Calculated properties

r²SCAN predicts that Gd on Ti's site in Pb2ZrTiO6 (R3m) (remark: this charge state isn't settled) has a nearest-neighbor Gd-O distance (charge state 0) of 2.19 Å, an off-center distance of the Gd dopant, charge state 0 of 0.02 Å, a nearest-neighbor Gd-O distance (charge state -1) of 2.16 Å and an off-center distance of the Gd dopant, charge state -1 of 0.01 Å.